Computed values

According to r²SCAN + spin-orbit coupling, orthorhombic Ag<sub>2</sub>MgCr<sub>2</sub>O<sub>8</sub> [#38] has a valence-band spin splitting of 0.00 meV and a spin-splitting energy ΔE (CB) of 0.00 meV.

At the r²SCAN + spin-orbit coupling level, monoclinic Na<sub>2</sub>LaBiTe<sub>4</sub> [#10] shows a valence-band spin splitting of 0.00 meV, a valence-band spin-splitting coefficient α of 0.00 eV Å, a spin-splitting energy ΔE (CB) of 0.00 meV and a spin-splitting coefficient α<sub>CB</sub> of 0.00 eV Å.

According to r²SCAN + spin-orbit coupling, monoclinic C<sub>12</sub>H<sub>12</sub>N<sub>2</sub>O<sub>2</sub> [#14] has a valence-band spin splitting of 0.00 meV, a valence-band spin-splitting coefficient α of 0.00 eV Å, a spin-splitting energy ΔE (CB) of 0.00 meV and a spin-splitting coefficient α<sub>CB</sub> of 0.00 eV Å.

At the r²SCAN + spin-orbit coupling level, monoclinic ZnRhF<sub>5</sub> [#15] shows a valence-band spin splitting of 0.00 meV, a valence-band spin-splitting coefficient α of 0.00 eV Å, a spin-splitting energy ΔE (CB) of 0.00 meV and a spin-splitting coefficient α<sub>CB</sub> of 0.00 eV Å.

At the r²SCAN + spin-orbit coupling level, orthorhombic CaCuScTe<sub>3</sub> [#62] shows a valence-band spin splitting of 0.00 meV, a valence-band spin-splitting coefficient α of 0.00 eV Å, a spin-splitting energy ΔE (CB) of 0.00 meV and a spin-splitting coefficient α<sub>CB</sub> of 0.00 eV Å.

According to r²SCAN + spin-orbit coupling, monoclinic C<sub>12</sub>H<sub>15</sub>N<sub>3</sub>S<sub>2</sub> [#9] has a valence-band spin splitting of 0.00 meV and a spin-splitting energy ΔE (CB) of 0.00 meV.

At the r²SCAN + spin-orbit coupling level, tetragonal Cs<sub>2</sub>CaCdP<sub>2</sub> [#115] shows a valence-band spin splitting of 0.00 meV and a spin-splitting energy ΔE (CB) of 0.00 meV.

According to r²SCAN + spin-orbit coupling, triclinic C<sub>16</sub>H<sub>15</sub>ClN<sub>2</sub>O<sub>6</sub> [#2] has a valence-band spin splitting of 0.00 meV, a valence-band spin-splitting coefficient α of 0.00 eV Å, a spin-splitting energy ΔE (CB) of 0.00 meV and a spin-splitting coefficient α<sub>CB</sub> of 0.00 eV Å.

According to r²SCAN + spin-orbit coupling, monoclinic Ca<sub>2</sub>VO<sub>3</sub>(AsO<sub>4</sub>) [#8] has a valence-band spin splitting of 0.00 meV and a spin-splitting energy ΔE (CB) of 0.00 meV.

At the r²SCAN + spin-orbit coupling level, hexagonal Li<sub>10</sub>N<sub>3</sub>I [#187] shows a valence-band spin splitting of 9 meV and a spin-splitting energy ΔE (CB) of 0.00 meV.

At the r²SCAN + spin-orbit coupling level, Cs(NH3)OH [C2/m] shows a valence-band spin splitting of 0.00 meV, a valence-band spin-splitting coefficient α of 0.00 eV Å, a spin-splitting energy ΔE (CB) of 0.00 meV and a spin-splitting coefficient α<sub>CB</sub> of 0.00 eV Å.

According to r²SCAN + spin-orbit coupling, monoclinic Sr<sub>3</sub>TeO<sub>6</sub> (strontium orthotellurate) [#14] has a valence-band spin splitting of 0.00 meV, a valence-band spin-splitting coefficient α of 0.00 eV Å, a spin-splitting energy ΔE (CB) of 0.00 meV and a spin-splitting coefficient α<sub>CB</sub> of 0.00 eV Å.

At the r²SCAN + spin-orbit coupling level, orthorhombic Tl<sub>2</sub>PtBrCl<sub>3</sub> [#38] shows a valence-band spin splitting of 0.00 meV and a spin-splitting energy ΔE (CB) of 0.00 meV.

At the r²SCAN + spin-orbit coupling level, orthorhombic La<sub>3</sub>BiO<sub>4</sub>Cl<sub>4</sub> [#38] shows a valence-band spin splitting of 7 meV, a valence-band spin-splitting coefficient α of 0.11 eV Å, a spin-splitting energy ΔE (CB) of 450 meV and a spin-splitting coefficient α<sub>CB</sub> of 1.2 eV Å.

At the r²SCAN + spin-orbit coupling level, Ba2LaInTe4 [P2/m] shows a valence-band spin splitting of 0.00 meV, a valence-band spin-splitting coefficient α of 0.00 eV Å, a spin-splitting energy ΔE (CB) of 0.00 meV and a spin-splitting coefficient α<sub>CB</sub> of 0.00 eV Å.

According to r²SCAN + spin-orbit coupling, monoclinic C<sub>6</sub>H<sub>6</sub>BNO<sub>4</sub> [#14] has a valence-band spin splitting of 0.00 meV, a valence-band spin-splitting coefficient α of 0.00 eV Å, a spin-splitting energy ΔE (CB) of 0.00 meV and a spin-splitting coefficient α<sub>CB</sub> of 0.00 eV Å.

According to r²SCAN + spin-orbit coupling, tetragonal KAuF<sub>4</sub> (potassium tetrafluoroaurate) [#140] has a valence-band spin splitting of 0.00 meV, a valence-band spin-splitting coefficient α of 0.00 eV Å, a spin-splitting energy ΔE (CB) of 0.00 meV and a spin-splitting coefficient α<sub>CB</sub> of 0.00 eV Å.

At the r²SCAN + spin-orbit coupling level, rhombohedral NaLiPb<sub>2</sub>Cl<sub>6</sub> [#146] shows a valence-band spin splitting of 9 meV, a valence-band spin-splitting coefficient α of 0.12 eV Å, a spin-splitting energy ΔE (CB) of 190 meV and a spin-splitting coefficient α<sub>CB</sub> of 0.83 eV Å.

At the r²SCAN + spin-orbit coupling level, rhombohedral Li<sub>3</sub>PtSc<sub>3</sub>O<sub>8</sub> [#166] shows a valence-band spin splitting of 0.00 meV, a valence-band spin-splitting coefficient α of 0.00 eV Å, a spin-splitting energy ΔE (CB) of 0.00 meV and a spin-splitting coefficient α<sub>CB</sub> of 0.00 eV Å.

According to r²SCAN + spin-orbit coupling, orthorhombic Lu<sub>3</sub>O<sub>4</sub>Br [#63] has a valence-band spin splitting of 0.00 meV, a valence-band spin-splitting coefficient α of 0.00 eV Å, a spin-splitting energy ΔE (CB) of 0.00 meV and a spin-splitting coefficient α<sub>CB</sub> of 0.00 eV Å.

According to r²SCAN + spin-orbit coupling, TlAlCl4 [Pnma] has a valence-band spin splitting of 0.00 meV, a valence-band spin-splitting coefficient α of 0.00 eV Å, a spin-splitting energy ΔE (CB) of 0.00 meV and a spin-splitting coefficient α<sub>CB</sub> of 0.00 eV Å.

At the r²SCAN + spin-orbit coupling level, Ag<sub>8</sub>SiSe<sub>6</sub> argyrodite [#31] shows a valence-band spin splitting of 67 meV, a spin-splitting energy ΔE (CB) of 0.00 meV and a spin-splitting coefficient α<sub>CB</sub> of 0.20 eV Å.

At the r²SCAN + spin-orbit coupling level, CsLaMgBr6 [P-31c] shows a valence-band spin splitting of 0.00 meV, a valence-band spin-splitting coefficient α of 0.00 eV Å, a spin-splitting energy ΔE (CB) of 0.00 meV and a spin-splitting coefficient α<sub>CB</sub> of 0.00 eV Å.

At the r²SCAN + spin-orbit coupling level, tetragonal Rb<sub>2</sub>IF [#129] shows a valence-band spin splitting of 0.00 meV, a valence-band spin-splitting coefficient α of 0.00 eV Å, a spin-splitting energy ΔE (CB) of 0.00 meV and a spin-splitting coefficient α<sub>CB</sub> of 0.00 eV Å.